Si (silicon) (space group Pm3̄m), +2.25% biaxial strain in the (001) plane; GFN1-xTB (tight binding); density of states within about 0.2 eV of the Fermi energy: 0.647 states/eV per atom; mean magnitude of the group velocity on the Fermi surface: 7.949 10⁵ m/s; strain energy per atom: 12.19 meV/atom; mean in-plane stress (negative in compression): 4.927 GPa
TaCo4Al5 (space group P4/mmm), +1% biaxial strain in the (001) plane; DFT (LDA); density of states within about 0.2 eV of the Fermi energy: 0.539 states/eV per atom
Sn₅Si₃ (space group P4̄m2), +2.25% shear strain between [110] and [001]; DFT-r2SCAN; density of states within about 0.2 eV of the Fermi energy: 0.080 states/eV per atom; strain energy per atom: 1.809 meV/atom; σ_shear: 0.887 GPa
Zr₂GeC MAX phase, +2.25% biaxial strain in the (0001) plane, other dimensions held; DFT-r2SCAN; density of states within about 0.2 eV of the Fermi energy: 0.386 states/eV per atom; strain energy per atom: 17.28 meV/atom; mean in-plane stress (negative in compression): 7.134 GPa